## LaYSbBi (space group R3m)
PET-OMAD-S (machine-learned potential) results
formation energy: -1.03 eV per atom

## TiMnCo4Sn2 intermetallic (space group P4/nmm)
r2SCAN meta-GGA results
remark: doubtful: it includes the strain energy of another functional's geometry
formation energy: -0.28 eV per atom

## tantalum vanadium nitride (Ta3VN5) (space group Cm)
PBEsol+DMFT results
largest lasting moment of a d shell in the paramagnet: 0.666 μB
largest instantaneous moment of a d shell: 1.803 μB
mass enhancement of the quasiparticles: 1.664

## Sc4Ag2AuAl intermetallic (space group R-3m)
r2SCAN meta-GGA results
formation energy: -0.51 eV per atom

## cadmium copper oxide (CdCu4O5) (space group I4/mmm)
vdW-DF-C09 results
density of states within about 0.2 eV of the Fermi level: 0.583 states/eV per atom

## AuAg2Sn4 intermetallic (space group C2/m)
PBEsol+D3(BJ) results
density of states within about 0.2 eV of the Fermi level: 0.390 states/eV per atom

## aluminum indium chloride (AlInCl6) (space group C2/c)
rev-vdW-DF2 results
volume: 24.4 Å³ per atom

## Ti8Co3Cu5 (space group P4mm)
r2SCAN meta-GGA results
formation energy: -0.12 eV per atom